Computed values

Crystal; Case; Theory; Remark; Thermochemical reaction threshold ΔE(0 K) [eV]
gas-phase ion-pair formation e⁻ + ZnMe(hfac) → ZnMe⁺ + hfac⁻ + e⁻; hfac: hexafluoroacetylacetonato; PBE0-D3(BJ)//ωB97X-D3(BJ); not checked against measurements; 7.69
the gas-phase dissociative ionization e⁻ + BBrI → BBr + I⁺ + 2 e⁻; -; ωB97M-V//ωB97X-D3(BJ); not checked against measurements; 12.12